DFT results

underdense amorphous InGaZnO4 of density 5.53 g/cm³, O atom (bonded to 1 In and 2 Ga; to 2 In and 2 Ga without the defect; 2.28 Å from the defect) at interstitial H (charge -1; as H on metal; nearest metals Ga at 1.6 Å, In at 2.5 Å, In at 2.5 Å, Zn at 2.6 Å and Ga at 2.6 Å)
functional: r²SCAN
remark: not checked against measurements; a learned potential made the glass; usually not the lowest form at this charge; without the cell's charged background, about 0.2 eV higher per unit of positive charge; with the core hole its sign may differ
O 1s binding energy shift in the initial-state approximation, relative to the O mean in the pristine film: -0.34 eV
initial-state oxygen 1s core-electron binding energy minus that of the same atom without the defect: -0.40 eV